First-principles data

compound	space group	system	functional	remark	total energy relative to the ferromagnetically initialized calculation [meV per Mn atom]
MnGaSn	I4/mmm	no spin	WC	doubtful: it includes the strain energy of another functional's geometry	240.5
Mn2Sn	P-62m	no spin	DFT (PBEsol)	doubtful	308.1
Hf6MnAsP	P-6	spins alternating (10-11) planes	optPBE-vdW	doubtful: it includes the strain energy of another functional's geometry	22.22
LaMnAl6	P4/mmm	spins alternating (100) planes	MS-B86bl	doubtful: it includes the strain energy of another functional's geometry	78.87